crystal  space group  system  theory  remark  lowest stable defect charge state [e]
Si2CN4  No. 41  point defect Re_Si  HSE06  the carriers may be the host's own; a charge may not be stable  -3
Aurivillius-phase SrBi2Ta2O9  Cmc21  Ru on Bi's site  HSE06  -  -1
CdMg3Te4  No. 215  point defect Ir_Cd, atomically ordered alloy  r2SCAN+rVV10 with HSE06 band edges  -  -1
rock-salt PbSe  -  point defect W_Pb  HSE06  a further charge may be stable; this method missed its lab check  0.00
AlGa7As8  No. 216  point defect Ni_Al, atomically ordered alloy  r2SCAN with HSE06 band edges  a charge may not be stable; this method missed its lab check  -2
antimonselite (Sb2Se3)  -  point defect Pd_i  HSE06  a lower state may be missing; a further charge may be stable; this method missed its lab check  -2
As2Se3  C2/m  B on Se's site, on the 4i site with 3 As neighbours at a mean 2.64 Å  r2SCAN+rVV10 with HSE06 band edges  a lower state may be missing; a further charge may be stable; this method missed its lab check  -3
Al4Sb3As  No. 215  point defect Pt_Al, atomically ordered alloy  DD-RSH-CAM  a charge may not be stable  -2